DFT results

Within r²SCAN, monoclinic Nb2Mn3Ir (C2, #5) is found to have a ħω_p of 1.89 eV, an rms Fermi velocity ⟨v_F²⟩^(1/2) of 1.49 ×10⁵ m/s, a figure of merit ρ0λ of 22.3 ×10⁻¹⁶ Ω m², a lowest free-carrier plasma energy of 1.72 eV, a Drude plasma energy (maximum over directions) of 2.05 eV and a resistivity × MFP along the best axis of 19.3 ×10⁻¹⁶ Ω m².
Holes in monoclinic Ag3SnP7 (P2_1/m, #11) was studied in r²SCAN + spin-orbit coupling (remark: The undoped crystal's own electrons and holes change the coefficient by 10 μV/K or more up to 10¹⁸ per cm³ at 600 K and up to 10¹⁹ at 900 K, and the second set's often at heavier doping and lower temperature too. Those values hang on the gap, and on giving electrons and holes the same relaxation time. r2SCAN usually makes a gap too narrow. HSE06 gives these bands a gap of 1.09 eV), where its maximum power factor per unit relaxation time (PF/τ) for Seebeck magnitudes ≥ 100 μV/K at 300 K equals 8.7 ×10¹⁰ W/(m K² s).
hexagonal GdPdHg (P-62m, #189) was studied in r²SCAN, where its EFG asymmetry (Gd) equals 0.35, its Vzz(Hg) equals 6.83 ×10²¹ V/m² and its EFG asymmetry (Hg) equals 0.43.
Within HSE, triclinic TlMgFe2Cl8 (P-1, #2) is found to have a computed band gap of 0.4 eV.
tetragonal NbWIr2 (P4/mmm, #123) was studied in r²SCAN, where its Vzz(W) equals 2.63 ×10²¹ V/m².
wolframite-type GaTaO4 (P2/c) was studied in r²SCAN, where its effective mass of the electron polaron equals 1.7 m_0.
tetragonal ZrMnAs2 (P4/nmm, #129) was studied in r²SCAN + spin-orbit coupling, where its magnetic anisotropy energy density equals -0.20 MJ/m³ and its anisotropy energy E_ani equals -0.087 meV per magnetic atom.
Within r²SCAN, trigonal RbKBiF6 (P-31c, #163) is found to have an electron band mass of 14.00 m_0.